When 6H-carborundum (initialized in the P63mc phase) is calculated with PBEsol, the structural energy difference relative to the P3m1 form is -0.19 meV per atom.